Simulation summary

formula; space group; case; theory; remark; result; lab value
SrAg2Se2; I41/amd; -; DFT-r2SCAN; -; K_0 37 GPa; -
Mn4GaGe3; R3; -; DFT-r2SCAN; -; ferromagnetic stabilization energy relative to the lowest competing magnetic order -14 meV per magnetic atom; -
Na2Be2Ni7ScAl12O36; P1; -; DFT-r2SCAN; the magnetic order is undecided; "maximum atomic magnetic moment μ_max 0.76 μ_B; magnetic polarization J 0.02 T; ferromagnetic stabilization energy relative to the lowest competing magnetic order 0.0 meV per magnetic atom"; -
IrAlSi; #62; (101) surface; DFT-r2SCAN; -; vacuum work function 4.04 eV; -
CuAl₃O₆; #146; -; DFT-r2SCAN; -; magnetization M 0.20 μB/atom; -
Ce3HfO8; Pm-3m; -; DFT-r2SCAN; -; K_0 209 GPa; -
V₇Mn₈Si; #166; -; PBEsol+DMFT at 600 K with a fixed double counting; -; "magnetic-ion contribution to the states at the poorer edge of the DMFT gap (0 if there is no gap or a wide band sets it) 0.00 %; average long-lived magnetic moment of the Mn atoms from DMFT 0.30 μ_B"; -
CdSb4Se4; P-3m1; -; r2SCAN+D4; -; cell volume per atom 28.0 Å³ per atom; -
FeRuP₃; #31; -; r2SCAN+rVV10; -; enthalpy of formation -0.58 eV/atom; -
Ir₂VO₇; #71; -; r2SCAN+rVV10; -; cell volume per atom 11.4 Å³ per atom; -
MoAsO4; Cc; -; r2SCAN+U; -; "density 5.75 g/cc; formation energy with respect to competing phases 112 meV/atom"; -
MnAu₆Zn; #54; -; DFT-r2SCAN; -; cell volume per atom 16.8 Å³ per atom; -
TaMoO₅; #15; -; DFT (HSE06); -; energy gap E_g of the HSE06 starting point for one-shot GW 1.48 eV; -
hexagonal Cr₂N; -; -; DFT-PBEsol; -; enthalpy of formation -0.54 eV/atom; formation enthalpy = -25.2 kcal/mol (hexagonal)
MgAuScSiS4; P-1; -; r2SCAN+rVV10; -; enthalpy of formation -1.24 eV/atom; -
Hg₂GeTe₄; #82; -; DFT-r2SCAN; -; ion-clamped dielectric constant (r²SCAN) 13.22; -
LiLa3Rh8; R3m; -; DFT-r2SCAN; -; "density 9.55 g/cc; formation energy with respect to competing phases 15 meV/atom; cohesive energy E_c 5.31 eV/atom; N(E_F) 0.70 per eV per atom"; -
Cs₄NaPbNS₃; #2; -; DFT-r2SCAN; -; enthalpy of formation -0.97 eV/atom; -
Fe₃GaO₄F₄; #26; -; LDA+U; -; spin-spiral twist rate from the generalised Bloch theorem 315 ° per nm; -
Ta₂MoO₇; #8; -; r2SCAN+U; the magnetic order is undecided; magnetization M 0.07 μB/atom; -
RhIn₃; #136; -; DFT-r2SCAN; -; magnetization M 0.00 μB/atom; -
CaMg₃VO₅; #160; -; r2SCAN+U; -; cell volume per atom 10.3 Å³ per atom; -
Mg₂HgCdTe₄; #31; -; r2SCAN+rVV10; -; cell volume per atom 34.0 Å³ per atom; -
Rh2NbSn; I4/mmm; -; DFT-r2SCAN; -; "density 10.75 g/cc; formation energy with respect to competing phases 65 meV/atom; cohesive energy E_c 5.64 eV/atom; N(E_F) 0.56 per eV per atom"; -